First-principles data

OH-terminated SiO<sub>2</sub>(101) (α-cristobalite, single silanols, 4.9 OH nm⁻²), etch step (*O)3SiF + HCl(g) + H2O(g) → (*O)2SiClF + *OH + H2O(g) (HCl breaking the Si-O back bond, with H2O as the proton's relay), 1.63 nm² cell
functional: HSE06-D3(BJ)//r²SCAN+rVV10 with a CCSD(T) cluster correction
remark: r2SCAN+rVV10 missed its lab check on barriers; a higher saddle may lie on the way
E<sub>TS</sub> (relative to separated reactants): 0.91 eV
reverse barrier height measured from the adsorbed product state: 0.49 eV

a-In–Ga–Zn–O with cation ratio In:Ga:Zn = 2:1:3, Zn atom (bonded to 4 O; 3.92 Å from the defect) at interstitial H (charge -1; as H on metal; nearest metals In at 1.9 Å, In at 2.0 Å, In at 3.0 Å, Zn at 3.5 Å and Zn at 3.6 Å)
functional: LAK on r²SCAN geometries
remark: such values missed their lab check; a learned potential made the glass; usually not the lowest form at this charge; includes a lasting rearrangement of the glass
⁶⁷Zn NQCC (C_Q): 20.7 MHz

rutile germanium(IV) oxide, gold interstitial migration, path: the lowest for long-range travel along one line, charge +1
functional: DFT (PBEsol)
remark: not checked against measurements
migration energy: 0.21 eV
ΔV<sub>m</sub> (> 0 if the migration barrier rises under compression): -2.1 Å3
strain derivative of the migration barrier for biaxial strain in the (001) plane (tensile positive): -15 meV/%
lower limit over orientations of the slope of hopping barrier versus tensile strain, uniaxial loading along [100]: -12 meV/%
highest change in migration barrier per unit tensile strain over all orientations, uniaxial stress along [100]: 5 meV/%

HfZrO4 (space group Pc), La on Hf's site next to La on Zr's site, polar orthorhombic phase, Hf and Zr in alternate (001) planes, charge -1, spin 1/2, about C1 symmetry, nucleus: Zr with 7 O at 2.03 to 2.26 Å, 2.26 Å from the atom with the most spin
functional: DD-PBE0 on HSE06 geometries
remark: this charge is never the stable one; the defect's images may have set the spin's place
quadrupolar coupling constant of ⁹¹Zr: -34.4 MHz
atomic spin population (Voronoi partitioning): -0.004 electrons

reaction Cu(acac)* + H* → Cu* + Hacac* on Al/Cu-terminated θ-CuAl2(101), Hacac: acetylacetone (enol), acac: acetylacetonate
functional: RPBE//rev-vdW-DF2
remark: this method puts whole depositions too far uphill
ΔE of reaction with adsorbates at infinite separation: 1.11 eV

Nb at the coincidence interface of Cu(111) with N-terminated TiN(111), one solute atom per 0.66 nm², matched at 4:3 surface cells, rotated by 30°, TiN strained by -2.4% and -2.4%
functional: DFT (r2SCAN)
remark: not checked against measurements; an idealized interface, with no sites tried inside the TiN; may depend strongly on the coverage; the two sides sheared, so it depends on the coverage
solute segregation energy to the lowest-energy site from a substitutional site in bulk Cu (negative if bound): -2.35 eV

a-AlOF, ligand transfer F* + AlH(CH3)2 → H* + AlF(CH3)2, which hands H to a top Al atom (originally bonded to 4 F and 2 O), 1.39 nm² cell
functional: RPBE//r²SCAN+rVV10
remark: not checked against measurements; one site of one small amorphous model; the ligand ends on another atom; the starting site has a lower form
energy change of reaction, separated reactants to products after desorption: -0.08 eV
desorption energy (E<sub>des</sub>) of the gas-phase product: 0.49 eV

gas-phase protolysis MoH2(EtCp)2 + HCl → MoH(EtCp)2Cl + H2
functional: ωB97X-D3(BJ)
new Mo–Cl bond length in the first product: 2.46 Å
Mayer bond order of the first product's new molybdenum–chlorine bond: 0.81
first product's Hirshfeld charge on molybdenum: 0.43 e
second-product H–H separation for the newly formed bond: 0.76 Å
Mayer BO (new H-H bond, product 2): 1.00